DFT results

| crystal | symmetry | method | shear modulus (Hill average) [GPa] | Young's modulus (Hill average) [GPa] | elastic constant C11 [GPa] | elastic constant C12 [GPa] | elastic constant C13 [GPa] | elastic constant C33 [GPa] |
|---|---|---|---|---|---|---|---|---|
| ordered Cd₀.₄Zn₀.₆S₀.₆Se₀.₄ | R3m, no. 160 | MACE-MPA-0+D3(BJ) (machine-learned potential) | 20.70 | 55.93 | 90.90 | 50.68 | 41.47 | 115.5 |